Simulation summary

When Ta₄AuCo₂Se₁₂ (No. 12) is calculated with r2SCAN+rVV10, the density of states at the Fermi level is 0.22 per eV per atom. We ran r²SCAN on Y3Pd2Ga3Ge (P-62m) and found that its density of states at the Fermi level is 0.31 per eV per atom.